Computed values

| Formula | Symmetry | Functional | Result |
|---|---|---|---|
| Ti$_6$AsN$_4$ | Cmcm, no. 63 | DFT (r2SCAN) | colour CIELAB (L*) 82; colour CIELAB (a*) -1; colour CIELAB (b*) 4; colour CIELAB (C*) 4 |
| Ga$_3$AuSr$_2$ | Pmm2, no. 25 | DFT (r2SCAN) | electrons per atom (filled shells, Au 5d) 9.7; band centre from the Fermi level (filled shells, Au 5d) -4.81 eV; electrons per atom (filled shells, Ga 4s) 1.3; band centre from the Fermi level (filled shells, Ga 4s) -6.32 eV; electrons per atom (filled shells, Ga 4p) 2.6; band centre from the Fermi level (filled shells, Ga 4p) -2.15 eV |
| AgPd$_{12}$Hf$_3$ | P4/mmm, no. 123 | DFT (r2SCAN) | unscreened plasma energy of free electrons 3.75 eV; least unscreened plasma energy over polarisations 2.84 eV; lowest plasmon 9.31 eV; sunlight absorbed by an opaque piece 46 %; daylight through a 10 nm film 10 %; width of hyperbolic range 0.00 eV |
| AgMg$_3$Sc | C2/m, no. 12 | DFT (r2SCAN) | volume 21.3 Å³ per atom |
| NaOCN | R3m, no. 160 | hybrid DFT (HSE06) | calculated least direct gap 6.15 eV; calculated band gap with spin-orbit coupling 5.95 eV |
| Ti4Ni3Pd2 | C2/m | DFT (r2SCAN) | formation energy -0.40 eV per atom |
| C9H13CuN4S4 | P-1 | r2SCAN+rVV10 | hole mass (at 9° from the normal to the bc plane) 3.7 m_e; hole mass (at 19° from c) 6.9 m_e; hole mass (at 18° from the normal to the ac plane) 19 m_e |
| Nb$_2$Ca$_2$O$_7$ | P$\bar{1}$, no. 2 | DFT (r2SCAN) | electrons per atom (filled shells, Nb 4d) 2.6; band centre from the valence band top (filled shells, Nb 4d) -2.97 eV; electrons per atom (filled shells, O 2p) 5.0; band centre from the valence band top (filled shells, O 2p) -1.73 eV |
| La8IrAs3Te4 | R-3m | r2SCAN+rVV10 | magnetisation 0.052 T; spin polarisation at Fermi level 15 % |
| HfSb | P2$_1$3, no. 198 | DFT (r2SCAN) | volume 22.1 Å³ per atom |
| SrSc2Pd9 | R-3m | DFT (r2SCAN) | states at the Fermi level per eV per atom of its element (Sr 4d) 0.29; states at the Fermi level per eV per atom of its element (Sc 3d) 0.50; states at the Fermi level per eV per atom of its element (Pd 4d) 0.69 |
| C$_{12}$H$_{22}$CaO$_{14}$ | C2, no. 5 | r2SCAN+rVV10 | gap slope with pressure -9.6 meV/GPa; calculated gap slope with log volume 0.24 eV; calculated least direct gap slope with log volume -0.05 eV; hydrostatic bulk modulus 25.0 GPa |
| Al$_4$Mg$_2$Sr$_3$ | C2/m, no. 12 | DFT (r2SCAN) | volume 28.8 Å³ per atom |
| Zn$_4$Au$_3$CuLa$_2$ | P$\bar{4}$m2, no. 115 | DFT (r2SCAN) | calculated band gap with spin-orbit coupling 0.00 eV |
| Cs4P3 | Cmcm | hybrid DFT (HSE06) | calculated band gap 0.85 eV |
| L21 MnRu$_2$Ge | - | DFT (r2SCAN) | states at the Fermi level 0.52 per eV per atom |